Q: What does r²SCAN give for CoIrPt14 (Amm2)?
A: The states at the Fermi level per eV per atom of its element (Co 3d) is 1.12, the states at the Fermi level per eV per atom of its element (Ir 5d) is 1.77 and the states at the Fermi level per eV per atom of its element (Pt 5d) is 1.31.

Q: What does r²SCAN+rVV10 give for BiBr6CdCs (P312, #149)?
A: The electron density of states mass is 2.0 m_e, the effective density of conduction states at 300 K is 7.3e+19 per cm³, the distance to the next conduction band is 0.28 eV, the hole mass is 26 m_e, the hole density of states mass is 19 m_e and the effective density of valence states at 300 K is 2e+21 per cm³.

Task: estimate the r²SCAN result for CoFeMnSb (F-43m, #216).
Answer: states at the Fermi level 0.47 per eV per atom

Task: estimate the r²SCAN+rVV10 result for C9H14N3O10S3Tb (P-1, #2).
Answer: mean electron effective mass 12.00 m_e

Task: estimate the r²SCAN result for Ca4Ni4Sn3 (Cmcm, #63).
Answer: electrons per atom (filled shells, Ni 3d) 9.0, band centre from the Fermi level (filled shells, Ni 3d) -1.60 eV, electrons per atom (filled shells, Sn 5s) 1.6, band centre from the Fermi level (filled shells, Sn 5s) -7.75 eV, electrons per atom (filled shells, Sn 5p) 3.8 and band centre from the Fermi level (filled shells, Sn 5p) -2.50 eV

Q: What does r²SCAN give for Ag2Au9Ga4 (P-3m1, #164)?
A: The mean interband ε2 from 800 to 2500 nm is 37.

Task: estimate the r²SCAN result for CuLaSi3Sr (Fmmm, #69).
Answer: interband ε2 (0.5 eV) 17, interband ε2 (0.75 eV) 16, interband ε2 (1 eV) 16, interband ε2 (1.25 eV) 13, interband ε2 (1.5 eV) 15 and interband ε2 (2 eV) 13

Q: What does r²SCAN give for Mn4NbTi (R3m, #160)?
A: The electrons per atom (filled shells, Ti 3d) is 2.9, the band centre from the Fermi level (filled shells, Ti 3d) is -1.77 eV, the electrons per atom (filled shells, Nb 4d) is 4.4, the band centre from the Fermi level (filled shells, Nb 4d) is -2.28 eV, the electrons per atom (filled shells, Mn 3d) is 5.8 and the band centre from the Fermi level (filled shells, Mn 3d) is -2.67 eV.

Q: What does r²SCAN give for GeNbPd (Pnma, #62)?
A: The plasma frequency is 2.72 eV, the rms Fermi velocity is 2.78 ×10⁵ m/s, the resistivity times mean free path is 19.8 ×10⁻¹⁶ Ω m², the lowest plasma frequency is 2.52 eV, the highest plasma frequency is 2.83 eV and the resistivity times mean free path along best axis is 18.2 ×10⁻¹⁶ Ω m².

Task: estimate the r²SCAN result for F6ReZn (R-3, #148).
Answer: electron mass (in the ab plane) 8.9 m_e and electron mass (along c) 10 m_e

Q: What does r²SCAN give for CoIn2Sc5 (Pbam, #55)?
A: The mean Bader basin volume (Sc) is 13.8 Å³, the mean Bader basin volume (Co) is 31.1 Å³ and the mean Bader basin volume (In) is 36.0 Å³.

Q: What does r²SCAN give for Ga4PdRhY2 (Amm2, #38)?
A: The nearest neighbours (Ga–Ga) is 2.56 Å, the nearest neighbours (Rh–Ga) is 2.61 Å, the nearest neighbours (Pd–Ga) is 2.63 Å, the nearest neighbours (Y–Rh) is 2.90 Å and the nearest neighbours (Y–Pd) is 2.91 Å.

Task: estimate the r²SCAN result for B4Mn2Mo (Immm, #71).
Answer: volume 8.5 Å³/atom

Q: What does r²SCAN give for MgO6RaSrW (F-43m, #216)?
A: The formation energy is -2.94 eV/atom.

Task: estimate the r²SCAN+rVV10 result for C3H12BN (R3m, #160).
Answer: formation energy -0.18 eV/atom

Task: estimate the r²SCAN+rVV10 result for GeRbTe3 (P-1, #2).
Answer: mean Bader charge (Rb) 0.80 e, mean Bader charge (Ge) 0.43 e and mean Bader charge (Te) -0.41 e